First-principles data

CaScSn (P4/nmm)
functional: r2SCAN
volume-specific absorption cross-section σ_abs/V of a small sphere in H₂O (400–700 nm): 16 μm²/μm³
volume-specific absorption cross-section σ_abs/V of a small sphere in H₂O (700–1350 nm): 3.4 μm²/μm³